Computed values

We ran HSE on the (010) surface plane of Sr3Al2Ge2 (space group Immm, orthorhombic) (9.6 Å thick film) and found that its DOS near E_F (about ±0.2 eV) is 0.389 states/eV per atom. When the (010) surface of BaLa5Sb6 (space group C2/m) (6.9 Å film) is calculated with HSE, the DOS near E_F (about ±0.2 eV) is 0.601 states/eV per atom. We ran LDA on the (001) surface plane of Ca4Rh2Zn3 (space group C2/m, monoclinic) (13.1 Å thick film) (remark: doubtful) and found that its DOS near E_F (about ±0.2 eV) is 0.591 states/eV per atom. We ran r2SCAN+rVV10 on the (001) surface of A15 Fe (space group Pm-3n) (5.0 Å film) and found that its DOS near E_F (about ±0.2 eV) is 0.707 states/eV per atom, its spin polarization around the Fermi energy is -66.33 % and its largest local spin magnetic moment μ_spin is 3.088 Bohr magnetons. We ran GGA-PBEsol on the (001) surface plane of SrIr4In6 (space group I-42m, tetragonal) (15.0 Å thick film) and found that its DOS near E_F (about ±0.2 eV) is 0.706 states/eV per atom. When Co3Si (space group Cmcm, orthorhombic) is calculated with r2SCAN+rVV10, the DOS near E_F (about ±0.2 eV) is 0.473 states/eV per atom, the spin polarization around the Fermi energy is -9.08 % and the largest local spin magnetic moment μ_spin is 1.925 Bohr magnetons. We ran HSE on the (11-20) surface plane of MgYNi2Si2 (space group P-3m1, trigonal) (8.1 Å thick film) and found that its DOS near E_F (about ±0.2 eV) is 0.430 states/eV per atom. When the (100) surface plane of Sr2Cu3O5 (space group Cmmm, orthorhombic) (3.9 Å thick film) is calculated with BLYP, the DOS near E_F (about ±0.2 eV) is 0.611 states/eV per atom. When the (100) surface plane of LaGaAl3 (space group I4mm, tetragonal) (6.4 Å thick film) is calculated with r2SCAN+rVV10+SOC, the DOS near E_F (about ±0.2 eV) is 0.273 states/eV per atom. We ran WC on the (100) surface plane of Ti3Ge2 (space group P4/mbm, tetragonal) (10.1 Å thick film) and found that its DOS near E_F (about ±0.2 eV) is 1.130 states/eV per atom. We ran GGA-PBEsol on the (110) surface plane of Ta4Rh (space group I4/m, tetragonal) (10.1 Å thick film) and found that its DOS near E_F (about ±0.2 eV) is 1.284 states/eV per atom. We ran r²SCAN on the (001) surface plane of SrAuSn2 (space group Cmcm, orthorhombic) (4.6 Å thick film) (remark: doubtful) and found that its DOS near E_F (about ±0.2 eV) is 0.866 states/eV per atom. When CuNi3Sn2Sb (space group Cm, monoclinic) is calculated with r²SCAN, the DOS near E_F (about ±0.2 eV) is 0.419 states/eV per atom, the G_VRH is 47.02 GPa, the modulus of elasticity (Hill average) is 123.8 GPa, the Poisson's ratio ν_H in the Hill approximation is 0.316, the longitudinal acoustic velocity (polycrystalline average) is 4.529 km s⁻¹ and the transverse elastic wave velocity in the polycrystal is 2.348 km s⁻¹. We ran BEEF-vdW on the (110) surface plane of Zr2TiAu (space group P4/mmm, tetragonal) (8.8 Å thick film) and found that its DOS near E_F (about ±0.2 eV) is 1.274 states/eV per atom. When the (100) surface of LaSc2Ga2 (space group I4/mmm) (8.8 Å film) is calculated with rMS-RPBEl, the DOS near E_F (about ±0.2 eV) is 1.130 states/eV per atom. When a (100) film of Nb2In5 (about 10 Å thick, with Al for the outermost In) is calculated with HSE, the DOS near E_F (about ±0.2 eV) is 0.501 states/eV per atom.